Formula	Space group	Functional	Result	measured
NbNiCu	Imm2, orthorhombic	DFT-r2SCAN	N_4d(E_F) of Nb in states/(eV·Nb atom) 0.75; N_3d(E_F) of Ni in states/(eV·Ni atom) 0.53; N_3d(E_F) of Cu in states/(eV·Cu atom) 0.091	-
La₄GeBiN	Cmcm, orthorhombic	r2SCAN+rVV10	N_2p(E_F) of N in states/(eV·N atom) 0.082	-
In₂SnGeTe₄	P2/m, monoclinic	r2SCAN+rVV10	second-order elastic constant C11 74.7 GPa; second-order elastic constant C12 33.1 GPa; second-order elastic constant C13 40.3 GPa; second-order elastic constant C22 75.0 GPa; second-order elastic constant C23 40.8 GPa; second-order elastic constant C33 67.8 GPa	-
KPaVO₄	Imma, orthorhombic	r2SCAN+U	Pa–O nearest-neighbor distance 2.10 Å; V–O nearest-neighbor distance 2.19 Å; K–O nearest-neighbor distance 2.44 Å	-
LaYMgZn	P4mm, tetragonal	DFT-r2SCAN	⟨V_Bader⟩(La) 28.9 Å^3; ⟨V_Bader⟩(Y) 20.7 Å^3; ⟨V_Bader⟩(Mg) 28.7 Å^3; ⟨V_Bader⟩(Zn) 29.7 Å^3	-
BaAuZn	P6₃/mmc, hexagonal	DFT-r2SCAN	luminous transmittance T_lum for a 10 nm thin film 39 %; width of the hyperbolic frequency range 0.00 eV; mean interband ε″ (800–2500 nm) 26	-
FeCo₂Ge₂	Pmma, orthorhombic	DFT-r2SCAN	N_3d(E_F) of Fe in states/(eV·Fe atom) 0.68; N_3d(E_F) of Co in states/(eV·Co atom) 1.07; N_4s(E_F) of Ge in states/(eV·Ge atom) 0.035; N_4p(E_F) of Ge in states/(eV·Ge atom) 0.23	-
reppiaite (Mn₅V₂O₈(OH)₄)	-	r2SCAN+U	energy above the convex hull 0.0 meV atom⁻¹; density 3.89 g/cm3	density 3.92 g/cm³ (reppiaite, measured specific gravity)
NaSrPt₆B₂	P6/mmm, hexagonal	DFT-r2SCAN	DOS(E_F) 0.27 per eV per atom	-
Zr₂Mn₃Ga	R-3m, rhombohedral	DFT-r2SCAN	N_4d(E_F) of Zr in states/(eV·Zr atom) 1.00; N_3d(E_F) of Mn in states/(eV·Mn atom) 0.47; N_4s(E_F) of Ga in states/(eV·Ga atom) 0.035; N_4p(E_F) of Ga in states/(eV·Ga atom) 0.19	-
Hf₃Ti₂Bi₄	C2/m, monoclinic	DFT-r2SCAN	magnetic moment per atom 0.00 μB per atom	-
CaCu₈Sn₃	P3m1, trigonal	DFT-r2SCAN	ω_p 4.41 eV; v_F,rms 6.45 ×10⁵ m/s; ρλ 18.1 ×10⁻¹⁶ Ω m²; smallest intraband plasma frequency 4.14 eV; Drude plasma energy (maximum over directions) 4.54 eV; best-axis ρλ 17.1 ×10⁻¹⁶ Ω m²	-
BaPd₂Ga₅	Immm, orthorhombic	DFT-r2SCAN	number of electrons in occupied 5p states per Ba atom 5.9; centroid of the occupied Ba 5p PDOS (E_F = 0) -13.42 eV; number of electrons in occupied 4d states per Pd atom 9.2; centroid of the occupied Pd 4d PDOS (E_F = 0) -3.81 eV; number of electrons in occupied 4s states per Ga atom 1.2; centroid of the occupied Ga 4s PDOS (E_F = 0) -6.18 eV	-
Cs₂TaI₄Br₂	C2/m, monoclinic	r2SCAN+rVV10 shifted to the HSE06 gap	static refractive index n(0) 2.06; clamped-ion dielectric permittivity ε(∞) 4.25; refractive index n (λ = 589 nm) 2.19; optical anisotropy Δn in the long-wavelength limit 0.012; birefringence at a wavelength of 589 nm 0.026; absorption threshold for vertical transitions at α = 1 μm⁻¹ 2.48 eV	-
Fe₅Pt₆Al	Cmmm, orthorhombic	DFT-r2SCAN	ΔE_f -0.46 eV per atom	-
Hg₃ZrS₂Cl₆	P-3m1, trigonal	r2SCAN with spin–orbit coupling	bandgap (r2SCAN, SOC included) 3.13 eV	-